With PBEsol on r²SCAN geometries, we obtain for the model's 16 Pt atoms bonded to nine Pt and one O in the electrode in a stack of monoclinic HfO2(010) between Pt(111) electrodes (remark: atoms' shifts narrowly missed their lab check; one small model of the interface) an average Pt 4f core-level shift in the initial-state approximation, relative to the mean binding energy inside the electrode of 0.19 eV, a lowest Pt 4f binding energy shift in the initial-state approximation, relative to the average binding energy in the electrode interior of 0.03 eV and a highest Pt 4f binding energy shift in the initial-state approximation, relative to the average binding energy in the electrode interior of 0.29 eV. With scalar-relativistic r²SCAN, we obtain for an isolated K⁰–Nb⁰ atom pair (lowest electronic state found, unrestricted calculation) a net number of unpaired spins at a separation of 0.25 Å of 4, a net number of unpaired spins at a separation of 0.3 Å of 6, a net number of unpaired spins at a separation of 0.4 Å of 2, a net number of unpaired spins at a separation of 0.45 Å of 2, a net number of unpaired spins at a separation of 0.5 Å of 2 and a net number of unpaired spins at a separation of 0.6 Å of 2. With HSE, we obtain for a substitutional copper dopant in diamond-cubic Ge in Fd-3m (ground-state configuration in each charge state) a lowest principal value of the defect elastic dipole, q = -2, Fermi energy at the valence-band maximum (expansion positive) of -4.3 eV, an elastic dipole tensor, middle principal component, q = -2, EF at VBM, positive if the defect expands the lattice of 1.5 eV and a P_max(q = -2, EF = E_VBM), largest eigenvalue of the elastic dipole tensor (positive = expansion) of 1.5 eV. With rev-vdW-DF2//r²SCAN+rVV10, we obtain for the etch step (*Si)GeH2F + HF(g) + H2O(g) → *SiH + GeH2F2(g) + H2O(g) (HF breaking the last Ge-Si back bond, with H2O as the proton's relay) on Si(111) surface with each topmost Si atom bonded to one H atom (cell area 1.15 nm²) (remark: not checked against measurements) a co-adsorption energy of the two reactant molecules (negative if bound) of -0.91 eV, an E(separated products) − E(separated reactants) of -0.12 eV, a ΔE_rxn from isolated reactants to adsorbed products (before desorption) of -0.54 eV and an energy required to desorb both gaseous products of 0.42 eV. Calculations on a Zn atom (bonded to 3 O; to 4 O without the defect; 3.76 Å from the defect) at interstitial H (charge -1; as a hydroxyl; nearest metals Ga at 2.3 Å, In at 2.7 Å, In at 2.7 Å, Zn at 3.1 Å and In at 3.2 Å) in amorphous In-Ga-Zn oxide (In:Ga:Zn = 3:1:2) with r²SCAN (remark: not checked against measurements; a learned potential made the glass; metals trap two of the electrons, and in HSE06 such forms are almost never as stable as charge +1; includes a lasting rearrangement of the glass; without the cell's charged background, about 0.2 eV higher per unit of positive charge; with the core hole its sign may differ) yield a Zn 1s binding energy shift without final-state effects, relative to the Zn average in the defect-free film of 0.44 eV and a Zn 1s binding energy shift in the initial-state approximation, relative to the same atom without the defect of 0.55 eV. With GGA-PBEsol, we obtain for rutile-type TiO2 with 1 substitutional Mg on the Ti sublattice and 2 interstitial H per 16-formula-unit cell (space group P1, lowest-energy configuration sampled, fully relaxed at zero pressure, a ≤ b in the parent rutile frame) (remark: the same calculation in r2SCAN+rVV10 missed its lab check; the rutile cell can't hold a distortion that may lower it; functionals disagree on whether it's polar; the cell is polar, so this may be a frozen ferroelectric's response; undoped rutile TiO2 comes out much too soft) a wavenumber of the soft transverse optical phonon polarised along a of 60 cm^-1, a soft-mode frequency along the b axis of 60 cm^-1, a frequency of the soft mode polarized along c of 32 cm^-1, a soft-mode dielectric strength normalised to the sum over all polar phonons (E ∥ a) of 0.10, a relative contribution of the soft mode to the lattice dielectric constant along b of 0.36 and a proportion of the ionic dielectric response along c arising from the soft phonon of 0.69. With optB88-vdW//r²SCAN+rVV10, we obtain for Mo(CO)6 adsorbed on a-Si2N2O with mixed termination (1.7 NH2 + 3.4 OH + 3.4 NH per nm²) (surface cell area 1.18 nm²) (remark: not checked against measurements; one patch of a glass that a learned potential made; the slab has a lower form) a molecular E_ads, negative for exothermic adsorption of -0.74 eV. With HISS, we obtain for self-localized holes in the peroxide configuration (q = +2) in an amorphous Ga-Zn-O network with 2 Ga to every 1 Zn (on atoms within a few Å of an O site at the VBM, initially bonded to Ga (1.86 Å), Zn (1.88 Å) and Zn (2.00 Å)) (remark: a learned potential made the glass; not checked against measurements, and a related check on crystals missed; one site in one model; includes a lasting rearrangement of the glass) a trap depth Ec − Et (0/2+) of 2.81 eV and a trap level Et − Ev (0/2+) of 0.98 eV. Calculations on interstitial Cu in cubic BAs in F-43m with DD-RSH-CAM (remark: a lower state may be missing; this method missed its lab check) yield a maximum stable charge state of 1 e and a minimum stable charge q_min of 0.00 e. With LAK on r²SCAN geometries, we obtain for a Ga atom (bonded to 4 O; 3.88 Å from the defect) at interstitial H (charge -1; as H on metal; nearest metals Ga at 1.6 Å, Ga at 2.0 Å, Ga at 2.7 Å, Ga at 2.8 Å and Ga at 3.2 Å) in amorphous-phase Ga2O3 (remark: such values missed their lab check; a learned potential made the glass; usually not the lowest form at this charge) a ⁷¹Ga C_Q of 16.8 MHz. Calculations on a vacancy on the indium sublattice next to substitutional fluorine on the oxygen site in bixbyite In2O3 in Ia-3 (ground-state configuration in each charge state) with HSE (remark: not checked against measurements) yield a ΔEf (q = -2, EF = E_VBM) at a hydrostatic volume change ΔV/V0 = -1.5% of 107 meV, a ΔEf (q = -2, EF = E_VBM) at a hydrostatic volume change ΔV/V0 = +1.5% of -124 meV, a change in defect formation energy at -2% biaxial strain in the (001) plane, most favorable orientation, charge state -2, Fermi level at the VBM of -19 meV, a change in defect formation energy at +2% biaxial strain in the (001) plane, most favorable orientation, charge state -2, Fermi level at the VBM of -304 meV, a ΔE_form (-1% strain, uniaxial stress ∥ [110], q = -2, EF at VBM, most stable orientation) of -27 meV and a ΔE_form (+1% strain, uniaxial stress ∥ [110], q = -2, EF at VBM, most stable orientation) of -67 meV. With r²SCAN+rVV10, we obtain for vacancy-compensated Sm-doped Pca2₁ HfO2, Sm on 12.5% of cation sites and vacancies on 3.12% of O sites (relaxed lattice parameters and positions (zero stress), one Hf28Sm4O62 SQS, no configurational averaging) a mean net Bader charge of Sm of 2.20 e, a mean net Bader charge of Hf of 2.72 e and a mean net Bader charge of O of -1.37 e. With r²SCAN, we obtain for an ordered alloy with Sn on 1 of 8 Al sites in aluminum nitride AlN in P6_3mc (wurtzite-type, uncharged Al7SnN8 cell in space group P3m1, [0001] tensile loading with all other stresses relaxed to zero) (remark: run without spin, though a magnetic state lies lower at the highest stress) a [2-1-10] lateral strain at a longitudinal tensile strain of 1% of -0.2 %, a [2-1-10] lateral strain at a longitudinal tensile strain of 2.5% of -0.5 %, a [2-1-10] lateral strain at a longitudinal tensile strain of 5% of -1.0 %, a [2-1-10] lateral strain at a longitudinal tensile strain of 7.5% of -1.2 %, a [2-1-10] lateral strain at a longitudinal tensile strain of 10% of -1.5 % and a [2-1-10] lateral strain at a longitudinal tensile strain of 11.2% of -1.6 %. Calculations on the reaction MoO2ClBr(g) + e⁻ → MoO2Cl⁻(g) + Br(g) with B2GP-PLYP-D3(BJ)//ωB97X-D3(BJ) (remark: not checked against measurements; a ground state's spin is unsure) yield a thermochemical reaction threshold ΔE(0 K) of 1.52 eV. With ωB97M-V//r²SCAN+rVV10, we obtain for the reaction Ni(dmpe)* + 2 Cl* → Ni vacancy + NiCl2(dmpe)(g) (dmpe = 1,2-bis(dimethylphosphino)ethane) at a top Ni atom (originally bonded to 5 Cl) on NiCl2(10-14) (1.44 nm² supercell) (remark: not checked against measurements; another spin state is close in energy) an etch product desorption energy of 3.59 eV. With r²SCAN, we obtain for substitutional gold on the aluminum site in zincblende AlAs a Bader charge on Au for defect charge state q = -1 of -0.26 e and a Bader charge on Au for defect charge state q = -2 of -0.32 e.